DFT results

Formula  Space group  System  Functional  Remark  Result  experiment
beta-SnSe  Cmcm, no. 63  external pressure of 1 GPa  rVV10  -  calculated band gap 0.31 eV  SnSe (layered orthorhombic, Pnma) at ambient pressure: band gap = 0.86 eV (298 K)
AsSeF  P21  -  AFQMC  -  atomization energy per atom 3.102 eV atom⁻¹  -
AlGaS$_2$Se  Cmc2$_1$, no. 36  -0.8% isotropic strain within the (010) plane  GLLB-SC  -  m$_h$* (harmonic average over directions) 1.333 m0  -
Al$_4$Zr$_2$C$_5$  R-3m, no. 166  -  vdW-DF2  -  calculated band gap 0.00 eV  -
ordered Al$_{0.5}$Ga$_{0.5}$  R-3m, no. 166  -1.5% isotropic strain within the (0001) plane  LDA  doubtful: the k-mesh, or the interpolation on it, may be too coarse; without LO-TO splitting  highest Γ-point phonon frequency 259 1/cm  -
Ti2IrCo  R-3m  -  r²SCAN  -  magnetic moment 0.00 μB/atom  -
BaPbHgO$_2$I$_2$  Cm, no. 8  -  HSE06  -  formation energy -1.38 eV atom⁻¹  -
Zr$_2$VS$_2$Se$_4$  P3m1, no. 156  -  PET-OMat-S (machine-learned potential)  doubtful: it includes the strain energy of another functional's geometry  formation energy -1.15 eV atom⁻¹  -
PtCo4Pd  P3m1  -  PBEsol+DMFT  -  max. long-lived d moment (PM state) 1.165 Bohr magnetons; maximum instantaneous local moment of a d shell 1.750 Bohr magnetons; quasiparticle mass enhancement 1/Z 2.528  -
SrCuO$_2$  Cmcm, no. 63  +2% uniaxial deformation along [010]  LDA  -  near-Fermi-level density of states (DOS, window half-width ≈ 0.2 eV) 0.776 states/eV per atom; largest atomic spin magnetic moment 0.000 Bohr magnetons  -
Ge$_3$SeTe$_2$  Pmmn, no. 59  +2% isotropic strain within the (100) plane  HSE06  -  maximum distance from Ge to its first-shell neighbors 3.343 Å; perpendicular strain ε$_⊥$ along the (100) normal -0.622 %  -
WGeO$_4$  Pnna, no. 52  -2% isotropic strain within the (001) plane  TPSS  -  calculated minimum direct band gap 1.118 eV  -